{"formula": "Mg2LaPt2", "sg": "I4/mmm", "case": "(100) surface, 10.2 Å film", "xc": "SevenNet-l3i5 (machine-learned potential)", "surface energy σ [J/m2]": 0.81}
{"formula": "Ir6Al2B", "sg": "Fm-3m", "case": "(111) surface, 18.1 Å film", "xc": "DFT (r2SCAN)", "surface energy σ [J/m2]": 2.38}
{"formula": "CaCuSn", "sg": "P4/nmm", "case": "(100) slab, 11.1 Å thick", "xc": "hybrid DFT (HSE06)", "remark": "doubtful: it includes the strain energy of another functional's geometry", "surface energy σ [J/m2]": 0.81}
{"formula": "La2Ir2Cu", "sg": "Immm", "case": "(100) slab, 6.4 Å thick", "xc": "hybrid DFT (HSE06)", "remark": "doubtful: it includes the strain energy of another functional's geometry", "surface energy σ [J/m2]": 1.17}
{"formula": "AuIn2Sn2Sb", "sg": "R-3m", "case": "(11-20) slab, 8.1 Å thick", "xc": "r²SCAN+SOC", "remark": "doubtful: it includes the strain energy of another functional's geometry", "surface energy σ [J/m2]": 0.37}
{"formula": "YRh2Ga2", "sg": "P4/nmm", "case": "(100) slab, 8.4 Å thick", "xc": "BEEF-vdW", "remark": "doubtful: it includes the strain energy of another functional's geometry", "surface energy σ [J/m2]": 1.25}
{"formula": "Sr2IrO3", "sg": "Immm", "case": "(100) surface, 3.6 Å film", "xc": "DFT (PBEsol)", "surface energy σ [J/m2]": 0.96}
{"formula": "AlTiSiN", "sg": "P63mc", "case": "(11-20) surface, 7.1 Å film", "xc": "DFT (PBEsol)", "remark": "doubtful: the cells may differ in a second way, such as a distortion that only some of them made, so their differences needn't come from the stated change", "surface energy σ [J/m2]": 0.96}
{"formula": "NiCu2Zn3", "sg": "P4/mmm", "case": "(110) slab, 3.7 Å thick", "xc": "DFT (r2SCAN)", "surface energy σ [J/m2]": 1.50}
{"formula": "ThNiPb", "sg": "F-43m", "case": "(110) slab, 9.3 Å thick", "xc": "HSEsol+SOC", "remark": "doubtful: it includes the strain energy of another functional's geometry", "surface energy σ [J/m2]": 1.47}
{"formula": "HfIr2Zn", "sg": "Fm-3m", "case": "(110) slab, 4.4 Å thick", "xc": "PET-OMat-S (machine-learned potential)", "surface energy σ [J/m2]": 1.79}
{"formula": "Ge5Si3C2", "sg": "Imm2", "case": "(100) slab, 5.4 Å thick", "xc": "DFT (PBEsol)", "remark": "doubtful: the cells may differ in a second way, such as a distortion that only some of them made, so their differences needn't come from the stated change", "surface energy σ [J/m2]": 1.06}
{"formula": "CoNiAs", "sg": "F-43m", "case": "(110) slab, 5.7 Å thick", "xc": "r²SCAN+rVV10", "surface energy σ [J/m2]": 1.76}
{"formula": "Y4RuCu3", "sg": "P4/mmm", "case": "(110) slab, 9.6 Å thick", "xc": "DFT (LDA)", "remark": "doubtful: it includes the strain energy of another functional's geometry", "surface energy σ [J/m2]": 1.52}
{"formula": "RhSn4", "sg": "P4/nbm", "case": "(101) surface, 8.5 Å film", "xc": "hybrid DFT (HSE06)", "remark": "doubtful: it includes the strain energy of another functional's geometry", "surface energy σ [J/m2]": 0.69}
{"formula": "Hf5C4N", "sg": "C2/m", "case": "(100) slab, 18.7 Å thick", "xc": "r²SCAN+D3(BJ)", "remark": "doubtful: it includes the strain energy of another functional's geometry", "surface energy σ [J/m2]": 4.59}